Simulation summary

According to r2SCAN, an O atom (bonded to 3 In and 1 Zn at 2.02 to 2.30 Å) in amorphous InGaZnO4 (a-InGaZnO4) (defect-free, quenched sample 3) (remark: such values missed their lab check; a learned potential made the glass) has a ¹⁷O QCC (C_Q) of 2.27 MHz and an asymmetry parameter of the nuclear quadrupole interaction of 0.89.